DFT results

compound, system, theory, remark, result
non-crystalline Ga₂O₃, "one He atom, single-cell bottleneck in a ring containing 5 gallium and 5 oxygen atoms, center-to-nearest-atom distance 1.43 Å in the pristine glass, closest approach 2.12 Å between He and O", rev-vdW-DF2 on r²SCAN+rVV10 geometries, not checked against measurements; a learned potential made the glass; bonds of the glass change, "barrier to permeation (highest point of the easiest path through the glass, relative to the free gas) 1.76 eV; barrier to diffusion (highest point of the easiest path through the glass, relative to the lowest site) 1.74 eV"
wurtzite gallium nitride, "nitrogen interstitial, charge +2, spin 1/2, about C1 symmetry, nucleus: N with 4 Ga at 1.88 to 1.96 Å, 3.69 Å from the atom with the most spin", r²SCAN on HSE06 geometries, in a test radical the isotropic part was over 25% off the all-electron value, isotropic ¹⁴N hyperfine coupling a 6.55 MHz; axial ¹⁴N hyperfine coupling b (A∥ = a + 2b) 1.56 MHz
bcc-Mo Σ19 (116)[11̄0] symmetric tilt grain boundary containing N, "interstitial solute, N/A = 3.27 nm⁻²", r²SCAN + Landauer transport, this method missed its lab check on pure metals' clean boundaries; may not be converged; the boundary changed form in its last relaxation, specific resistance added to the clean boundary's 0.133 fΩ m²; specific resistance 0.984 fΩ m²; mean electron reflection probability 54.9 %; Landauer conductance per area 0.5586 ×10¹⁵ S/m²
SiH₂I on Si-terminated CoSi₂(111), -, optB88-vdW//rev-vdW-DF2, the same calculation in rev-vdW-DF2 missed its lab check, "formation energy (against SiH4(g), HI(g) and H2(g)) -1.77 eV"
F on O's site in amorphous InGaZnO4, "at an O site originally bonded to In at 2.06 Å, Zn at 2.16 Å, In at 2.21 Å, In at 2.24 Å", HSE06, a learned potential made the glass; not checked against measurements; one site in one model; includes a lasting rearrangement of the glass, transition level below conduction band (+1/-1) -1.35 eV
"trimethylsilylated α-cristobalite SiO₂(101) (2.4 OSiMe3/nm², 2.4 OH/nm²)", "surface Si atom (bonded to O and 2 C, and to O of the adsorbate; 1.3 Å below the adsorbate-free surface's top heavy atom) beside reacted acetone (turned into C4H9O (with CH3 from the slab, on Si)), adsorbed at an areal density of 0.61/nm²", HSE06 ΔSCF on r²SCAN+rVV10 geometries, "its lab check passed, but had no case like this; one of several forms of this termination; other products may be lower", "core-level Si 2p3/2 binding energy (from the vacuum level of the adsorbate-free surface, calibrated to one measured line) 106.09 eV; core-level Si 2p3/2 binding-energy shift (relative to the substrate's own line) -1.78 eV"
4H-silicon carbide, "erbium dopant on a silicon site, polytype 4H, cubic (k) Si site, charge state -1, N_def = 1E20 cm^-3, direction-averaged, carrier scattering of phonons omitted", PBEsol (partly with r²SCAN force constants) + T-matrix and Boltzmann transport, "the same calculation in r2SCAN missed its lab check on dopants that give free carriers; from a small supercell, whose images affect the defect strongly", lattice thermal conductivity at 300 K (with only the defect's mass change) 140 W/(m K)
gas-phase dissociation Mo(NtBu)Me2⁻ → Mo(NtBu)Me + CH3⁻, -, ωB97M-V//ωB97X-D3(BJ), not checked against measurements; a ground state's spin is unsure, dissociation energy at 0 K 3.42 eV